Simulation summary

At the transition-state theory on HSE06-D3(BJ)//r2SCAN+rVV10 level, the reaction O-[C4H12NSi]* + Hf(NMe2)4 → O-Hf(NMe2)3* + [C4H12NSi]NMe2 (Hf(NMe2)4 = tetrakis(dimethylamido)hafnium) at a full inhibitor layer of bis(dimethylamino)dimethylsilane (bound by SiMe2(NMe2)2 + H* → SiC4H12N* + C2H7N; 2.1 per nm²), less one molecule per cell, on a-SiO2 slab with 4.1 surface OH per nm² (supercell area 1.45 nm², p_gas = 10 Pa) (remark: not checked against measurements; one patch of a glass that a learned potential made; the reference layer relaxed to a lower form; the slab has a lower form; with estimated vibrations) shows a log10 of the rate constant from the adsorbed state in s⁻¹ at 250 °C of -7.3.
At the transition-state theory on optB88-vdW//r2SCAN+rVV10 level, the reaction O-H* + HfCp(NMe2)3 → O-Hf(C5H5)(NMe2)2* + HNMe2 (HfCp(NMe2)3 = (cyclopentadienyl)tris(dimethylamido)hafnium) at a full inhibitor layer of hexanethiol (bound by HexSH + OH* → C6H13S* + H2O; 4.2 per nm²) on a-HfO2 slab with 6.7 surface OH per nm² (supercell area 1.19 nm², p_gas = 10 Pa) (remark: not checked against measurements; from a constrained structure, not a true saddle; one patch of a glass that a learned potential made; with estimated vibrations) shows a log10 of the rate constant from the adsorbed state in s⁻¹ at 250 °C of -44.3.
According to transition-state theory on HSE06-D3(BJ)//r2SCAN+rVV10, the reaction N-H* + HfCp(OMe)3 → N-Hf(OMe)3* + CpH (HfCp(OMe)3 = (cyclopentadienyl)trimethoxohafnium) on amorphous Si3N4 with 4.3 NH2 and 4.3 NH per nm² (1.16 nm² cell, gas at 10 Pa) (remark: r2SCAN+rVV10 missed its lab check on sticking probabilities; its edge-sharing tetrahedra may be unusually reactive; one patch of a glass that a learned potential made; the slab has a lower form; with estimated vibrations) has a log10 of the rate constant from the adsorbed state in s⁻¹ at 250 °C of 2.3.